DFT results

We ran RPBE//rev-vdW-DF2 on the reaction Co(iPr-amd)2(g) + 12 H2O2(g) → Co(s) + 12 CO2(g) + 4 HCN(g) + 27 H2(g) (iPr-amd: N,N'-diisopropylacetamidinate) (remark: this method missed its lab check, putting depositions too far uphill) and found that its ΔE_rxn (electronic) is -23.31 eV, its reaction Gibbs energy at 200 °C with all gaseous species at partial pressures of 1 bar is -46.94 eV, its reaction Gibbs energy at 300 °C with all gaseous species at partial pressures of 1 bar is -50.68 eV and its reaction Gibbs energy at 400 °C with all gaseous species at partial pressures of 1 bar is -54.46 eV.